Within r2SCAN, InPd2K2 (P21/m, no. 11) is found to have a calculated density of 3.53 g/cc, a ΔE vs. competing phases of 49 meV atom⁻¹, an atomization energy per atom of 2.75 eV per atom and a density of states at the Fermi energy of 0.47 per eV per atom. inverse spinel In2MgS4 (Imma, no. 74) was studied in HSE06, where its magnetic moment per atom equals 0.00 Bohr magnetons per atom. tetragonal KN3 (I4/mcm) was studied in r2SCAN, where its formation enthalpy equals -0.20 eV per atom. In the lab, KN3 (I4/mcm) shows a formation enthalpy of -0.33 kcal/mol. LuAsO4 (Cmcm, no. 63) was studied in PBE, where its calculated density equals 5.96 g/cc, its ΔE vs. competing phases equals 68 meV atom⁻¹ and its atomization energy per atom equals 5.52 eV per atom. Within r2SCAN, VCs3Te2S2 (Fmm2, no. 42) is found to have an ε∞ of 4.17. TiReTc (P-3m1) was studied in r2SCAN, where its magnetic moment per atom equals 0.00 Bohr magnetons per atom. Within HSE06, SnScCuS3 (Cmc21, no. 36) is found to have a theoretical minimum vertical gap between the valence and conduction bands of 2.13 eV. Within r2SCAN, Na2SiH6 (P-3m1) is found to have a formation enthalpy of -0.14 eV per atom.